Computed values

Calculations on Ni$_{9}$Ga$_{2}$Ge (P-3m1, #164) with PBEsol yield a bulk elastic modulus of 211 GPa.

Calculations on Ti$_{2}$NbMo$_{3}$N$_{6}$ (R3, #146) with PET-OMat-S (machine-learned potential) yield a bulk elastic modulus of 306 GPa.

With PBEsol, we obtain for RhSn2 (Fm-3m) a bulk elastic modulus of 115 GPa.

Calculations on LaSc3 (Cmmm) with MACE-MPA-0 (machine-learned potential) yield a bulk elastic modulus of 47 GPa.

Calculations on MgGeN$_{2}$ (I-42d, #122) with LDA yield a bulk elastic modulus of 168 GPa.

Calculations on Pt$_{3}$PdSi$_{2}$ (C222, #21) with PET-MAD-S 1.6 (machine-learned potential) (remark: doubtful) yield a bulk elastic modulus of 191 GPa.

With SevenNet-0 (machine-learned potential), we obtain for BaVNiAs$_{2}$ (I-4m2, #119) a bulk elastic modulus of 52 GPa.

Calculations on TlTeS (P1) with PBEsol yield a bulk elastic modulus of 19 GPa.

Calculations on Lu$_{2}$InGaN$_{4}$ (Amm2, #38) with HSE12s+SOC yield a bulk elastic modulus of 145 GPa.

With PBEsol, we obtain for Al3NiPt4 (I4/mmm) a bulk elastic modulus of 221 GPa.

With PET-OMAD-S (machine-learned potential), we obtain for CsRbTe (P4$_{2}$/mmc, #131) a bulk elastic modulus of 12 GPa.

With PBEsol, we obtain for AgTlS (Pnma, #62) a bulk elastic modulus of 31 GPa.